Computed values

DFT (r2SCAN) run on La2NBr2F (No. 72) finished: field gradient Vzz (F) = -1.14 ×10²¹ V/m², field gradient's asymmetry (F) = 0.13